With r²SCAN+rVV10, we obtain for AgVP2Se6 in P1 a mean phonon frequency (Ag) of 52 cm-1, a mean phonon frequency (V) of 213 cm-1, a mean phonon frequency (P) of 374 cm-1 and a mean phonon frequency (Se) of 141 cm-1.

Calculations on LiCaSb in Pnma, no. 62 with r²SCAN + spin-orbit coupling (remark: The undoped crystal's own electrons and holes change the coefficient by 10 μV/K or more up to 10¹⁸ per cm³ at 900 K, and the second set's often at heavier doping and lower temperature too. Those values hang on the gap, and on giving electrons and holes the same relaxation time. r2SCAN usually makes a gap too narrow. HSE06 gives these bands a gap of 1.06 eV) yield a undoped carriers of each sign (600 K) of 8.8e+15 per cm³ and a undoped carriers of each sign (900 K) of 3.1e+17 per cm³.